Computed values

orthorhombic In4NP2As (Amm2) | PET-OMAD-S (machine-learned potential) | GH: 28.85 GPa | Young's modulus (Voigt–Reuss–Hill average): 75.96 GPa | isotropic Poisson ratio (VRH): 0.317 | calculated Vickers hardness (empirical relation): 4.357 GPa | longitudinal sound speed in the polycrystalline material: 4.449 km s⁻¹ | shear sound speed (polycrystalline): 2.306 km s⁻¹
trigonal Nb2Ta2CN (P3m1), +1% isotropic strain within the (11-20) plane | PBEsol | mean atomic volume: 13.7 A^3/atom
trigonal InGaAsBi (P3m1) | PET-OMAD-S (machine-learned potential) (remark: without LO-TO splitting) | maximum zone-center phonon frequency (no LO-TO splitting): 224 cm⁻¹
tetragonal ordered Mg0.5Zn0.5Cl2 (I-4) | WC (remark: doubtful: it relaxed to a cell whose proportions differ from the given one's by over 8%) | mean atomic volume: 24.3 A^3/atom
trigonal Sn2In7 (P-31m), -0.8% isotropic strain within the (11-20) plane | r2SCAN | ε⊥ (normal to the (11-20) plane): 0.790 %
hexagonal Al3RhIr2Mg3 (P-62m) | PBEsol | intrinsic resistivity at 300 K: 16.4 μΩ cm
monoclinic Cu3AuO2 (P2) | LDA+U | mean atomic volume: 13.2 A^3/atom
LaIrH6 (R-3m), -1.2% biaxial strain in the (11-20) plane | vdW-DF-cx | mean atomic volume: 8.9 A^3/atom
cubic InZr2Mg (Fm-3m) | PBEsol | E_form: -0.11 eV/atom
Mg2Ge (P-62m) | optB88-vdW (remark: doubtful: it includes the strain energy of another functional's geometry) | E_form: -0.27 eV/atom [experiment: Mg2Ge (cubic, Fm-3m): formation enthalpy = -115.2 kJ/mol (298 K)]
tetragonal PtSrBa (I4mm) | r2SCAN | intrinsic resistivity at 300 K: 57.2 μΩ cm
rhombohedral ScLi2CsBr6 (R-3) | PET-MAD-S 1.6 (machine-learned potential) | lowest ω_opt(Γ) (< 0 if imaginary): 33.49 cm⁻¹
rhombohedral ordered Ba0.5Sr0.5Te (R3m) | PBEsol+D3(BJ) | mean atomic volume: 37.1 A^3/atom
monoclinic TiAsTe (C2/m) | r2SCAN+SOC | DOS within ~0.4 eV of EF: 0.226 states/eV per atom
CoRhPt4Al6 (I4/mmm) | r2SCAN | DOS within ~0.4 eV of EF: 0.351 states/eV per atom
SrPt2B2C (I4/mmm) | AM05 (remark: doubtful: it includes the strain energy of another functional's geometry) | E_form: -0.48 eV/atom
cristobalite-type PNO (I212121) | HSE06 | calculated bandgap: 6.87 eV
CsAg3Se2 (P-3m1) | PBEsol | directionally averaged long-wavelength refractive index: 2.296 | birefringence (ne − no): -0.346
tetragonal PdTa (P4/nmm), +1.5% isotropic strain within the (001) plane | r2SCAN+rVV10 | DOS within ~0.2 eV of EF: 0.495 states/eV per atom | Fermi-surface average of vF: 4.779 10⁵ m/s | E(ε) − E(0): 6.919 meV/atom | mean in-plane normal stress in the tension-positive convention: 4.627 GPa
rhombohedral ordered Mg0.8Zn0.2Te (R3m) | PBEsol | calculated Eg^dir: 1.552 eV
ZnCdHg2SeTe3 (Pmm2) | PBEsol+D3 | calculated bandgap: 0.00 eV
tetragonal NbZrGe2Sb2 (P4mm), -1% isotropic strain within the (001) plane | LDA | calculated bandgap: 0.00 eV
tetragonal ordered Hf0.5Zr1.5Au (P4mm) | r2SCAN | a-axis length: 3.281 Å | c-axis length: 11.67 Å | D_calc: 11.18 g cm⁻³ | mean NN distance: 2.968 Å
Y3Co2Zn (P4/mmm) | MACE-MPA-0 (machine-learned potential) (remark: without LO-TO splitting) | maximum zone-center phonon frequency (no LO-TO splitting): 176 cm⁻¹
orthorhombic Ga2SSe2 (Imm2), +1% isotropic strain within the (001) plane | PET-OMat-S (machine-learned potential) | mean atomic volume: 25.7 A^3/atom
TaRuFe4 (F-43m) | MACE-MPA-0 (machine-learned potential) | lowest ω_opt(Γ) (< 0 if imaginary): 97.78 cm⁻¹
tetragonal Bi2LiLa (P4/nmm), constrained to the LaPdBi2 lattice | WC | calculated bandgap: 0.00 eV
monoclinic Ca5SrTe6 (C2/m) | rSCAN (remark: doubtful: it includes the strain energy of another functional's geometry) | E_form: -1.92 eV/atom
monoclinic N2S3O2 (C2/c), P = 6 GPa | PET-OMat-S+D3(BJ) (machine-learned potential) (remark: without LO-TO splitting) | maximum zone-center phonon frequency (no LO-TO splitting): 1109 cm⁻¹
GaAlBi2 (I-42d) | optB88-vdW | mean atomic volume: 33.7 A^3/atom
tetragonal Ag2RuW (I-4m2) | HSE12s | calculated bandgap: 0.00 eV
tetragonal ordered TiPtGe0.5Si0.5 (P-4m2), -1.2% isotropic strain within the (001) plane | PBEsol | E(ε) − E(0): 3.334 meV/atom | mean in-plane normal stress in the tension-positive convention: -2.466 GPa